Computed values

Calculations on antifluorite diberyllium boride (Fm-3m) with HSE06 hybrid DFT yield a bulk modulus of 151 GPa. Experimentally, it has a bulk modulus of 126 GPa (ceramic, ultrasonic velocity).
With BEEF-vdW, we obtain for monoclinic KAsSe2 (Cc) a lattice constant a of 8.018 Å, a lattice constant b of 11.055 Å, a lattice constant c of 13.058 Å and a cell angle β of 108.21 degrees.